| Formula | Symmetry | Method | Remark | Mixing enthalpy with respect to Pnma BiSeI and Pnma BiSeBr [meV per atom] |
|---|---|---|---|---|
| Bi₄BrI₃Se₄ | Pm, No. 6 | r2SCAN | doubtful: the cell and its end members may not have kept one structure | 2.729 |